Simulation summary

crystal	symmetry	method	remark	area-weighted mean surface energy from the Wulff construction [J/m^2]	dominant facet family's share of the equilibrium crystal shape (ECS) area [%]	equilibrium crystal shape (ECS) flatness	elongation of the equilibrium morphology	Wulff crystal sphericity	formation energy of a 5 nm nanoparticle [eV per atom]
C<sub>2</sub>Y<sub>3</sub>	#70	r2SCAN+rVV10	-	1.22	37	1.06	1.01	0.90	-0.220
Bi<sub>3</sub>LaSe<sub>6</sub>	#11	r2SCAN+rVV10	with most of the surface rearranged	0.41	32	1.09	1.5	0.877	-0.791
MoN<sub>2</sub>Y	#12	r2SCAN	-	1.07	66	1.017	1.01	0.81	-1.020
F<sub>8</sub>K<sub>2</sub>Ni<sub>3</sub>	#166	r2SCAN+U	-	0.48	35	1.51	1	0.902	-2.460